Simulation summary

hexagonal Ho(10-10) on a cubic SrO(100) substrate
functional: r2SCAN+rVV10
shortest interfacial contact distance: 2.26 Å
interface dipole potential step ΔV: 3.23 eV

fcc Ag(100) on a hexagonal LaSeF(10-10) substrate
functional: r2SCAN+rVV10
shortest interfacial contact distance: 2.52 Å
interface dipole potential step ΔV: 0.555 eV

η′-Cu₆Sn₅(110) on a cubic SrS(100) substrate
functional: r2SCAN+rVV10
shortest interfacial contact distance: 2.28 Å
interface dipole potential step ΔV: 1.69 eV

fcc Ni(100) on an α-B₆O(01-12) substrate
functional: r2SCAN+rVV10
shortest interfacial contact distance: 1.91 Å
interface dipole potential step ΔV: 0.0486 eV